Computed values

C₆Ta₂WZr₃ (P1, No. 1), neutral native carbon interstitial, 36-atom supercell, elemental reference states by N12 (remark: doubtful: it includes the strain energy of another functional's geometry) -> energy of formation 4.12 eV
As₄HfNi₂Pd₂TiZr (Pm, No. 6), neutral hafnium vacancy, 44-atom supercell, elemental reference states by optB88-vdW (remark: doubtful: it includes the strain energy of another functional's geometry) -> energy of formation 3.18 eV
Au₄Cu (I4/mmm, No. 139), neutral gold-on-copper antisite, Au-rich case, periodic cell with 25 atoms by r2SCAN+SOC (remark: doubtful: it includes the strain energy of another functional's geometry) -> energy of formation 0.13 eV
CoNiTiZn (F4̄3m, No. 216), neutral zinc vacancy, 32-atom supercell, elemental reference states by DFT-HSE06 (remark: doubtful: it includes the strain energy of another functional's geometry) -> energy of formation 2.19 eV
Ba₃Fe₂O₉Sc (P3̄m1, No. 164), neutral barium vacancy (site 1 of 2), 30-atom supercell, elemental reference states by DFT-HSE06 (remark: doubtful: it includes the strain energy of another functional's geometry) -> energy of formation 9.98 eV
Ag₇AlAu₃ (P3, No. 143), neutral silver vacancy (next to 9 Ag and 3 Au), 33-atom supercell, elemental reference states by DFT-r2SCAN -> energy of formation 0.62 eV
Sc₂ZnZr (P4/mmm, No. 123), neutral zirconium-on-zinc antisite, 32-atom supercell, elemental reference states by DFT-r2SCAN -> energy of formation 2.45 eV
Pt₂S₄Se₂Sn (P3m1, No. 156), neutral sulfur vacancy (site 3 of 4), 36-atom supercell, elemental reference states by mBEEF (remark: doubtful: it includes the strain energy of another functional's geometry) -> energy of formation 1.48 eV
Ti₂V₂W₃ (R3̄m, No. 166), neutral titanium vacancy, 28-atom supercell, elemental reference states by DFT-PBEsol -> energy of formation 3.09 eV
Ge₃Ir₆SiY (P6̄m2, No. 187), neutral germanium vacancy, 33-atom supercell, elemental reference states by DFT-HSE06 (remark: doubtful: it includes the strain energy of another functional's geometry) -> energy of formation 3.97 eV
C₃SiTa₃Ti (Cm, No. 8), neutral tantalum vacancy (site 3 of 3), 24-atom supercell, elemental reference states by DFT-HSE06 (remark: doubtful: it includes the strain energy of another functional's geometry) -> energy of formation 4.45 eV
HfTi₂Zn₃ (P4/mmm, No. 123), neutral zinc vacancy (next to 8 Ti and 6 Zn), 24-atom supercell, elemental reference states by DFT-r2SCAN -> energy of formation 2.07 eV
Al₈CoCuRu₆ (P4/mmm, No. 123), neutral ruthenium vacancy (site 1 of 4), 32-atom supercell, elemental reference states by N12 -> energy of formation 1.65 eV
Al₂NiTi (P4/mmm, No. 123), neutral aluminum vacancy, 32-atom supercell, elemental reference states by DFT-PBEsol -> energy of formation 3.09 eV
IrPd₃Pt₄ (C2/m, No. 12), neutral palladium vacancy (next to 4 Pd and 8 Pt), 32-atom supercell, elemental reference states by DFT-PBEsol -> energy of formation 1.27 eV
GeSi5 (P63mc), neutral Si vacancy (site 4 of 5), 48-atom cell, Ge-rich by vdW-DF3-opt1 (remark: doubtful: it includes the strain energy of another functional's geometry) -> energy of formation 2.70 eV
Pd3NiS4 (P42/m), neutral Ni vacancy, 32-atom cell, from the pure elements by SevenNet-l3i5 (machine-learned potential) -> energy of formation 1.56 eV
ZrWMo2S8 (P3m1), neutral Mo vacancy (site 1 of 2), 36-atom cell, from the pure elements by rVV10 (remark: doubtful: the cells may differ in a second way, such as a distortion that only some of them made, so their differences needn't come from the stated change) -> energy of formation 5.21 eV
MnSe2O5 (C2/c), neutral Se interstitial, 32-atom cell, from the pure elements by DFT (LDA) (remark: doubtful: it includes the strain energy of another functional's geometry) -> energy of formation 1.99 eV
AlLa₂Rh₃Si₄ (P4̄m2, No. 115), neutral rhodium vacancy (5-fold site), 30-atom supercell, elemental reference states by TM (remark: doubtful: it includes the strain energy of another functional's geometry) -> energy of formation 2.25 eV
Ga8Te3SeS4 (P1), neutral Se-on-Te antisite (site 1 of 3), 32-atom cell, from the pure elements by rVV10 -> energy of formation -0.52 eV
As₂Ba₄ClI (P2/m, No. 10), neutral chlorine vacancy, 32-atom supercell, elemental reference states by r2SCAN+rVV10 -> energy of formation 4.82 eV
Hf₃PtS₈, neutral sulfur vacancy (site 1 of 4) in a sheet, 36-atom supercell, elemental reference states by vdW-DF2 (remark: doubtful: it includes the strain energy of another functional's geometry) -> energy of formation 1.32 eV
Al₄Co₂Sc₃ (P6̄, No. 174), neutral aluminum-on-scandium antisite, 27-atom supercell, elemental reference states by SOGGA (remark: doubtful: it includes the strain energy of another functional's geometry) -> energy of formation 0.78 eV